Computed values

Crystal & Space group & System & Method & Remark & Result \\
\hline
Sc2ZnGa & Fm-3m & - & PBEsol & - & density of states within about 0.2 eV of the Fermi level 0.674 states/eV per atom; mean Fermi velocity 3.037 10⁵ m/s \\
B2 TiRu & Pm-3m & -1.5% uniaxial strain along [111] & HSE06 & - & density of states within about 0.2 eV of the Fermi level 0.162 states/eV per atom; mean Fermi velocity 8.297 10⁵ m/s; energy relative to the unstrained cell 2.965 meV/atom; uniaxial stress, positive in tension -4.598 GPa \\
AlNbO$_{4}$ & I4$_{1}$md & [001]–[100] shear strain: +0.75% & HSE06 & - & theoretical band gap 3.76 eV \\
In$_{4}$N$_{2}$PAs & I$\bar{4}$ & biaxial ε$_{∥}$ = -1.5%, (001) plane & HSEsol & - & theoretical smallest direct gap 0.534 eV; energy relative to the unstrained cell 3.268 meV/atom; mean in-plane stress, positive in tension -1.778 GPa \\
FeB2O4 & C2/c & - & r²SCAN & not the ground state & formation energy -2.21 eV/atom \\
SiGe3O8 & P-4 & +1.2% biaxial strain in the (001) plane & r2SCAN50 & - & theoretical smallest direct gap 10.11 eV; energy relative to the unstrained cell 0.606 meV/atom; mean in-plane stress, positive in tension 0.515 GPa \\
Mo3Co2Ni & P-6m2 & on the lattice of Mo3Ru2Ni & OFR2 & - & density of states within about 0.2 eV of the Fermi level 1.105 states/eV per atom; spin polarisation near the Fermi level -12.53 %; largest spin moment on one atom 0.846 μB \\
ordered Sn$_{0.75}$Ge$_{0.25}$Te & Pm & - & r2SCAN+rVV10 & - & mean distance from the Te site to its 3 nearest neighbours 2.921 Å \\